r2SCAN run on Y2PtZn16 (R3m) finished: n(Y 4d) per atom summed over filled states = 2.9, Y 4d-band center vs. E_F (occupied states) = -2.09 eV, n(Pt 5d) per atom summed over filled states = 9.3, Pt 5d-band center vs. E_F (occupied states) = -3.37 eV, n(Zn 3d) per atom summed over filled states = 10, Zn 3d-band center vs. E_F (occupied states) = -7.69 eV
r2SCAN run on Ba8Ag2Zn (C2/m, monoclinic) finished: 11 component of the elastic stiffness tensor in Voigt notation = 19.4 GPa, 12 component of the elastic stiffness tensor in Voigt notation = 8.3 GPa, 13 component of the elastic stiffness tensor in Voigt notation = 7.1 GPa, 22 component of the elastic stiffness tensor in Voigt notation = 23.5 GPa, 23 component of the elastic stiffness tensor in Voigt notation = 8.2 GPa, 33 component of the elastic stiffness tensor in Voigt notation = 22.1 GPa